Simulation summary

We ran DFT (PBEsol) on GaSc2N3 (10-10) [P-3m1] (film thickness 8.2 Å) and found that its EA is 3.51 eV. When a 2D sheet of Zn2PI [R3m] (layer count 3) is calculated with PBE+D3(BJ) (remark: doubtful), the EA is 2.98 eV.